Calculated properties

Calculations on 1T-hafnium(IV) selenide with optB86b-vdW (remark: without LO-TO splitting) yield a highest zone-center phonon frequency of 216 cm⁻¹.

Calculations on zinc-blende SiGe (F-43m) with PBE yield a shear modulus (Hill average) of 55.87 GPa, a Young's modulus (Hill average) of 133.9 GPa, an elastic constant C11 of 130.1 GPa, an elastic constant C12 of 45.75 GPa and an elastic constant C44 of 67.46 GPa.

With vdW-DF-cx, we obtain for Ba2RuVO6 (P4/mmm) a density of states within about 0.2 eV of the Fermi level of 0.379 states/eV per atom and a largest spin moment on one atom of 0.857 μB.

Calculations on Co2GeSi (P21) (+3% uniaxial strain along [100]) with LDA yield a calculated band gap of 0.00 eV.

With PBEsol, we obtain for cubic strontium difluoride ((110) biaxial strain, ε = +0.8%) (remark: doubtful) a hole mass (harmonic mean over directions) of 2.117 m_e.

With PBEsol, we obtain for a 2D sheet of MoSe2 (molybdenum(IV) selenide) (uniaxially strained in-plane by +2.4%, normal to a shortest lattice vector, remaining dimensions unchanged) a calculated smallest direct gap of 1.455 eV.

With optB88-vdW, we obtain for La3Pt3Sb4 (I-43d) a calculated band gap of 0.00 eV.

Calculations on Zr2Ru2AsP (P-6) with MACE-MPA-0 (machine-learned potential) yield a bulk modulus of 220 GPa.

Calculations on Ge3Si (C2/m) ((100) biaxial strain, ε = +0.8%) with PBEsol yield a longest distance from Ge to its first shell of neighbours of 2.479 Å and a strain normal to the (100) plane of -0.324 %.

Calculations on Cs2ScTa2O8 (P4/mmm) with SevenNet-0 (machine-learned potential) (remark: without LO-TO splitting) yield a highest zone-center phonon frequency of 842 cm⁻¹.

Calculations on V2RuCoSi2 (R-3m) with SevenNet-0 (machine-learned potential) yield a volume of 14.6 Å³ per atom.

Calculations on CoNi (Fd-3m) with PBEsol yield a density of 9.437 g/cm³, a mean distance to the nearest neighbour of 2.446 Å and a lattice constant a of 6.919 Å.